1. amorphous phase of InGaZnO4 (270 K/ps quench), O atom (bonded to 2 Ga and 1 Zn; 2.39 Å from the defect) at an O vacancy (charge +2; the missing O was bonded to 2 In and 2 Zn; nearest metals In at 2.4 Å, Zn at 2.4 Å, In at 2.4 Å, Zn at 2.5 Å and Zn at 3.2 Å): DFT (r2SCAN) (remark: not checked against measurements; a learned potential made the glass; without the cell's charged background, about 0.2 eV higher per unit of positive charge; with the core hole its sign may differ) O 1s binding energy shift without final-state effects, relative to the O average in the defect-free film 0.16 eV, initial-state contribution to the O 1s binding energy shift, referenced to the same atom with no defect present 0.40 eV
2. alpha-cristobalite SiO2 (101) surface carrying 4.9 × 10¹⁴ single silanols/cm², band of the O-H stretch of hydrogen-bonded OH bonded to Si (one mode per cell) at the reacting site after the step O-H* + Ru(EtCp)(dmpd) → O-Ru(EtCp)* + Hdmpd (dmpd = 2,4-dimethylpentadienyl), 1.6 nm² surface cell: rev-vdW-DF2 (remark: the product may have lower forms) d_avg of the bonds involved in the stretching mode 0.991 angstrom